Computed values

Task: estimate the RPBE result for trigonal Ac2Pd6Si(0001) in No. 164 (remark: on (0001), C next to Pd, O to Ac and Pd).
Answer: ΔE‡(CO2* dissociation, RPBE) 1.78 eV, RPBE activation energy for CO2 dissociation from the gas phase 1.47 eV, DFT-RPBE energy of side-by-side CO2 dissociation products 1.06 eV and ETS for CO2 dissociation in RPBE 1.47 eV